First-principles data

r2SCAN+rVV10 gives the reaction Al* + F* + Zn(C2H5)2(g) → Al(C2H5)* + ZnF(C2H5)(g) at a top Al atom (originally bonded to 3 F and 3 O) on fluorinated α-Al2O3(0001), with 10.2 F per nm² (in a rebuilt form of the surface, 1.37 nm² cell) (remark: not checked against measurements; a state may be metastable; the starting site has a lower form; the surface has many rebuilt forms, and lower ones may exist) a reaction energy of the ligand's uptake of 0.62 eV. ωB97M-V//r2SCAN+rVV10 gives the reaction Hf(OCH3)3* + F* + Si(CH3)3(OCH3)(g) → Hf(OCH3)4* + SiF(CH3)3(g) at a top Hf atom (originally bonded to 5 F and 1 O) on amorphous-phase HfO₂, θ(F) = 6.7 nm⁻² (1.19 nm² cell) (remark: not checked against measurements; one patch of a glass that a learned potential made; the surface is metastable, as it has a lower form) a reaction energy of the ligand's uptake of -0.27 eV. HSE06-D3(BJ)//r2SCAN+rVV10 predicts that the reaction Al* + F* + HI(g) → AlI* + HF(g) at a top Al atom (originally bonded to 5 F) on α-AlF3(01-12) at its fivefold site (1.92 nm² cell) (remark: not checked against measurements; a state may be metastable) has a reaction energy of the ligand's uptake of 0.95 eV.